Calculated properties

| Formula | System | Functional | Remark | EB(Mo 3d5/2) (EF = 0, calibrated to one experimental line) [eV] | ΔBE(Mo 3d5/2) vs. the substrate peak [eV] |
|---|---|---|---|---|---|
| bare Mo(110) | surface Mo atom (bonded to H and 10 Mo, and to Si of the adsorbate; level with the adsorbate-free surface's top heavy atom; one of 2 alike) beside intact adsorbed SiH2Cl2, coverage 0.89 per nm² | RPBE ΔSCF on r2SCAN+rVV10 geometries | its lab check passed, but had no case like this; at best metastable, as a reacted form is lower | 227.65 | -0.25 |